First-principles data

compound & space group & functional & rigidity modulus [GPa] & modulus of elasticity [GPa] \\
\hline
F6 Sr1 Zn2 & P-31m, No. 162 & DFT (r2SCAN) & 26 & 71 \\